At the r2SCAN+rVV10 level, a surface Rh atom (bonded to 9 Rh, and to C and Al of the adsorbate; 0.2 Å above the adsorbate-free surface's top heavy atom; one of 2 alike) beside the adsorbed product of the step AlMe3 → AlMe2* + Me* on bare Rh(111) slab (coverage 1.01 per nm²) (remark: the product may have lower forms) shows a shortest Rh-Rh bond distance of 2.63 angstrom, a maximum Rh–Rh bond length of 2.80 angstrom, a distance from surface Rh to the bonded C atom of the adsorbate of 2.12 angstrom and a distance from surface Rh to the bonded Al atom of the adsorbate of 2.48 angstrom.